## La4AsTe3 (space group R-3m, No. 166), neutral La-site vacancy (next to 3 As and 3 Te), 32-atom supercell, referenced to the pure elements
rMS-RPBEl results
remark: doubtful: it includes the strain energy of another functional's geometry
formation energy: 3.0 eV

## Si7C4Ge3 (space group P1, No. 1), neutral interstitial Li, 28-atom supercell, referenced to the pure elements
HSE06 results
remark: doubtful: it includes the strain energy of another functional's geometry
formation energy: 1.0 eV

## Engel's salt (KMgH9C2O10), neutral O-site vacancy (site 4 of 5), 46-atom supercell, referenced to the pure elements
SevenNet-l3i5 (machine-learned potential) results
formation energy: 4.5 eV

## Ti2Nb4CN5 (space group P1, No. 1), neutral Nb-site vacancy (site 1 of 4), 36-atom supercell, referenced to the pure elements
SevenNet-l3i5 (machine-learned potential) results
formation energy: 1.6 eV

## RbK3Au2P2 (space group Pm, No. 6), neutral antisite Au on the Rb sublattice, 32-atom supercell, referenced to the pure elements
HSE06 results
remark: doubtful: it includes the strain energy of another functional's geometry
formation energy: 0.4 eV

## Hf2Ti2S5Se3 (space group Pm), neutral S vacancy (site 4 of 5), 24-atom cell, from the pure elements
r2SCAN results
remark: doubtful: it includes the strain energy of another functional's geometry
formation energy: 3.8 eV

## Ti2Ru3RhAl2 (space group Pmm2, No. 25), neutral antisite Ti on the Ru sublattice (next to 2 Al and 6 Ti), 32-atom supercell, referenced to the pure elements
r2SCAN results
formation energy: 1.8 eV

## Sr2CaZn3Sn4 (space group P-4m2, No. 115), neutral antisite Zn on the Sn sublattice (site 2 of 3), 30-atom supercell, referenced to the pure elements
r2SCAN results
formation energy: 0.3 eV

## Ta2Mo2S3Se5 (space group P3m1, No. 156), neutral antisite Ta on the Mo sublattice (site 2 of 2), 36-atom supercell, referenced to the pure elements
rVV10 results
formation energy: -0.3 eV

## MgZr3N (space group Pmmm, No. 47), neutral antisite Mg on the Zr sublattice (site 2 of 2), 30-atom supercell, referenced to the pure elements
r2SCAN+D3(BJ)-ATM results
formation energy: 1.2 eV

## HfTa5W6 (space group C2/m, No. 12), neutral interstitial N, 24-atom supercell, referenced to the pure elements
optB88-vdW results
remark: doubtful: it includes the strain energy of another functional's geometry
formation energy: -2.3 eV

## Cs2PdSeTe (space group Imm2), neutral Cu interstitial, 35-atom cell, from the pure elements
r2SCAN+D3(BJ)-ATM results
formation energy: 2.1 eV

## BaIrSbO6 (space group P312, No. 149), neutral Sb self-interstitial, 27-atom supercell, referenced to the pure elements
mBEEF results
remark: doubtful: it includes the strain energy of another functional's geometry
formation energy: -1.8 eV

## Pb3Se2Te (space group P-3m1, No. 164), neutral Pb-site vacancy (next to 6 Se), 24-atom supercell, referenced to the pure elements
SCAN results
formation energy: 2.3 eV

## CaB2N4H16 (space group C2/m, No. 12), neutral N self-interstitial, 69-atom supercell, referenced to the pure elements
HSE06+D3(BJ) results
remark: doubtful: it includes the strain energy of another functional's geometry
formation energy: 0.8 eV

## PbSnS2 (space group P-1, No. 2), neutral Pb-site vacancy, 32-atom supercell, referenced to the pure elements
vdW-DF2 results
remark: doubtful: it includes the strain energy of another functional's geometry
formation energy: 1.7 eV

## LaYInGa (space group P4mm), neutral La-on-Y antisite, 32-atom cell, from the pure elements
r2SCAN+D3(BJ)-ATM+SOC results
remark: doubtful: it includes the strain energy of another functional's geometry
formation energy: 0.2 eV

## MgCd3Zn2O6 (space group Pm, No. 6), neutral O-site vacancy (site 3 of 6), 24-atom supercell, referenced to the pure elements
vdW-DF2 results
remark: doubtful: it includes the strain energy of another functional's geometry
formation energy: 2.5 eV

## CaRh3GaGe (space group P-6m2, No. 187), neutral Ca-site vacancy, 36-atom supercell, referenced to the pure elements
HSE06 results
remark: doubtful: it includes the strain energy of another functional's geometry
formation energy: 4.1 eV

## Pt4AuZn10 (space group C2/m), neutral Au-on-Pt antisite (site 1 of 2), 45-atom cell, from the pure elements
PBEsol results
formation energy: 0.5 eV

## In3GaTe2Se2 (space group P3m1, No. 156), neutral Ga-site vacancy (site 1 of 2), 48-atom supercell, referenced to the pure elements
LDA results
remark: doubtful: it includes the strain energy of another functional's geometry
formation energy: 2.2 eV

## Ba2Au5Ge3 (space group P-4m2, No. 115), neutral Au-site vacancy (site 2 of 4), 30-atom supercell, referenced to the pure elements
PET-MAD-S 1.6 (machine-learned potential) results
formation energy: 0.5 eV

## Mg2Cd2S3Te (space group R3m, No. 160), neutral Te-site vacancy, 32-atom supercell, referenced to the pure elements
r2SCAN results
formation energy: 3.3 eV

## HfZr3NbN5 (space group I4mm), neutral Hf-on-Zr antisite (site 2 of 3), 50-atom cell, from the pure elements
SevenNet-l3i5 (machine-learned potential) results
formation energy: -0.3 eV

## Cd2Zn2S3Se (space group Amm2, No. 38), neutral antisite Se on the S sublattice (site 1 of 2), 32-atom supercell, referenced to the pure elements
AM05 results
remark: doubtful: it includes the strain energy of another functional's geometry
formation energy: 0.1 eV

## ScNbRuRh (space group F-43m, No. 216), neutral antisite Sc on the Rh sublattice, 32-atom supercell, referenced to the pure elements
LDA results
remark: doubtful: it includes the strain energy of another functional's geometry
formation energy: 1.2 eV

## V6Mo5Ir (space group Immm, No. 71), neutral antisite Mo on the vanadium sublattice (8-fold site), 24-atom supercell, referenced to the pure elements
r2SCAN+D3(BJ)+SOC results
remark: doubtful: it includes the strain energy of another functional's geometry
formation energy: 0.3 eV

## PtAu2Zn (space group P4/mmm), neutral Au vacancy, 32-atom cell, from the pure elements
HSE06 results
remark: doubtful: it includes the strain energy of another functional's geometry
formation energy: 1.0 eV

## Ti3Pt2NiGe3 (space group P3m1, No. 156), neutral Ge-site vacancy (next to 4 Pt), 36-atom supercell, referenced to the pure elements
PBEsol results
formation energy: 4.1 eV

## TiCrAl6 (space group P4/mmm, No. 123), neutral Ti-site vacancy, 32-atom supercell, referenced to the pure elements
PET-OMat-S (machine-learned potential) results
formation energy: 2.4 eV

## HfZr3Zn8 (space group P3m1), neutral Zr-on-Zn antisite (site 1 of 4), 36-atom cell, from the pure elements
PET-MAD-S 1.6 (machine-learned potential) results
formation energy: 1.3 eV

## Ga7AlSb8 (space group Pmm2), neutral Ga vacancy (site 3 of 5), 32-atom cell, from the pure elements
PBEsol results
formation energy: 1.9 eV